## UCuAs2 (P4/nmm), +0.5% biaxial strain in the (001) plane
PBEsol results
V/N: 17.8 Å^3/atom

## MnH2 (manganese dihydride) (I4/mmm), at 10 GPa
SevenNet-l3i5 (machine-learned potential) results
remark: not the ground state
V/N: 5.8 Å^3/atom

## Bi3Sb2Te2 (C2/m)
PET-OMAD-S (machine-learned potential) results
remark: without LO-TO splitting
highest-frequency Γ mode without LO–TO splitting: 139 1/cm

## MgMnCuPt (F-43m)
r2SCAN results
remark: not the ground state
single-crystal elastic constant C12: 113.4 GPa
single-crystal elastic constant C44: 83.25 GPa
largest atomic spin magnetic moment: 4.130 μB
Poisson's ratio (Hill): 0.362

## C6Al2Cl10N2S4 (P-1), at 3 GPa
r2SCAN+D3(BJ) results
computed minimum vertical band gap: 1.008 eV

## W3TiC2Ge2 (P3m1), on the lattice of Nb3TiC2Ge2
r2SCAN results
single-crystal elastic constant C33: 227.3 GPa
single-crystal elastic constant C44: 87.66 GPa
Poisson's ratio (Hill): 0.307
aggregate compressional wave velocity V_P: 4.713 km s⁻¹
shear sound speed (polycrystalline): 2.487 km s⁻¹
Debye temperature derived from elastic moduli: 342.8 K

## CuAl3P2Te2 (P-4m2)
SCAN+rVV10 results
V/N: 23.3 Å^3/atom

## InGa2Al3As6 (R3)
r2SCAN results
computed energy band gap: 1.25 eV

## Ti3IrCu2Al3 (P-62m), at 12 GPa
LDA results
N(E) within ~0.2 eV of E_F: 0.817 states/eV per atom

## IrAlF6 (R-3)
SevenNet-0 (machine-learned potential) results
softest optical mode frequency at q = 0 (negative if unstable): 136.6 1/cm

## YNbSe4 (I41/a)
HSE06 results
E_f: -1.16 eV/atom

## NbAl2 (P6422), on the lattice of WAl2
r2SCAN results
N(E) within ~0.2 eV of E_F: 0.708 states/eV per atom

## Ba3Fe2PbO9 (P-3m1)
HSE06 results
remark: not the ground state
N(E) within ~0.4 eV of E_F: 0.080 states/eV per atom
spin polarization ratio near the Fermi energy: 95.48 %
largest atomic spin magnetic moment: 3.693 μB

## Cd2Mg6S5Te3 (P3m1), -1% biaxial strain in the (0001) plane
TASK results
average electron effective mass: 0.40 m₀

## cubic indium germanate, +1.5% biaxial strain in the (111) plane, other dimensions held
PBE0 results
computed minimum vertical band gap: 3.594 eV
expt.: unstrained In2Ge2O7 (C2/m): band gap 4.43 eV

## CsScZnF6 (P312)
SevenNet-0 (machine-learned potential) results
V/N: 19.5 Å^3/atom

## Ti3Pt4Bi4 (I-42m)
evGW0@r2SCAN results
computed minimum vertical band gap: 1.035 eV

## W3ReMn8 (P3m1)
PBEsol results
E_f: -0.17 eV/atom

## SrCu (Pm-3m)
HSE06 results
N(E) within ~0.2 eV of E_F: 0.763 states/eV per atom
mean Fermi speed: 6.326 10⁵ m/s
G_Hill: 14.93 GPa
E_VRH: 37.45 GPa
energy relative to the P63/mmc phase: 150.2 meV atom⁻¹
Poisson's ratio (Hill): 0.255

## β-lead(IV) oxide, -0.5% biaxial strain in the (110) plane
HSE12s results
computed minimum vertical band gap: 0.528 eV

## Ba2HfSe4 (P21/m), +3.38% shear strain between [100] and [010]
HSE06 results
remark: doubtful
hole effective mass m_h* harmonically averaged over directions: 1.419 m₀

## CoPt12Ni3 (P4/mmm), on the lattice of CoPt12Pd3
SOGGA results
N(E) within ~0.4 eV of E_F: 1.482 states/eV per atom
spin polarization ratio near the Fermi energy: -32.12 %
largest atomic spin magnetic moment: 2.045 μB

## Co6BSn2 (P-62m)
vdW-DF-cx results
net magnetization: 0.62 μB per atom

## Sr2TiNbO6 (Fm-3m)
PET-OMat-S (machine-learned potential) results
compression modulus: 166 GPa

## ordered Cd0.2Zn0.8S0.4Se0.6 (R3m), +2.4% biaxial strain in the (0001) plane
r2SCAN results
computed minimum vertical band gap: 1.681 eV

## PbSnS2 (Amm2), +2% biaxial strain in the (001) plane
GW (G0W0@r2SCAN) results
remark: doubtful: the k-points may have missed a band edge, or a crossing of bands
computed minimum vertical band gap: 1.550 eV

## CaCrCoC2 (I-4m2)
PBEsol results
remark: without LO-TO splitting
highest-frequency Γ mode without LO–TO splitting: 603 1/cm

## C14H24Ge2 (C2/m)
rVV10 results
V/N: 9.8 Å^3/atom

## Nb4SiC3 MAX phase, on the lattice of Nb4GaC3
TM results
N(E) within ~0.4 eV of E_F: 0.473 states/eV per atom

## TiMoN2 (P63/mmc), +0.75% shear strain between [1-100] and [0001]
vdW-DF-cx results
N(E) within ~0.2 eV of E_F: 0.433 states/eV per atom

## YIn2As3 (I4/mmm)
PBEsol results
N(E) within ~0.2 eV of E_F: 0.385 states/eV per atom

## In5N3As2 (C2)
PBEsol results
computed energy band gap: 0.00 eV